DFT results

| formula | symmetry | system | method | remark | substitution energy [eV] |
|---|---|---|---|---|---|
| Ga2Te3 | I41md | Ti substituting for Ga, 1 in 12 | DFT (PBEsol) | doubtful | -0.1 |
| Sn2Ge3 | Cm | Bi substituting for Sn (site 1 of 4), 1 in 12 | HSE06 hybrid DFT | - | 1.0 |
| trigonal Sc3RuGa3Ge2 | P31m | lutetium at the scandium position, 1 of 9 replaced | r2SCAN meta-GGA | - | 0.0 |
| triclinic MgBi4O8 | P1 | selenium at the bismuth position (site 3 of 4), 1 of 8 replaced | PET-MAD-S 1.6 (machine-learned potential) | - | 0.2 |
| monoclinic Ba2Sn3S8 | C2/m | arsenic at the sulfur position (site 2 of 3), 1 of 16 replaced | GAM | doubtful: it includes the strain energy of another functional's geometry | 1.8 |
| tetragonal MoRh3Al2 | P4/mmm | iron at the rhodium position (13-fold site), 1 of 12 replaced | DFT (PBEsol) | - | 0.7 |
| VPt2S6 | P-3m1 | Sb substituting for V, 1 in 4 | r2SCAN meta-GGA | doubtful: it includes the strain energy of another functional's geometry | 1.9 |
| monoclinic YNi4Zn8 | C2/m | cobalt at the nickel position, 1 of 8 replaced | SevenNet-0 (machine-learned potential) | - | 0.5 |
| orthorhombic Ti7As2S2 | Imm2 | oxygen at the sulfur position, 1 of 6 replaced | r2SCAN meta-GGA | - | -0.2 |
| K2Sc2Bi2Se | I4/mmm | Sb substituting for Se, 1 in 5 | PET-OMat-S (machine-learned potential) | - | 2.6 |
| hexagonal CrSi2 | - | vanadium at the chromium position, 1 of 9 replaced | SevenNet-0 (machine-learned potential) | - | -0.2 |
| zinc-blende CdS | F-43m | nickel at the cadmium position, 1 of 16 replaced | r2SCAN meta-GGA | - | 1.6 |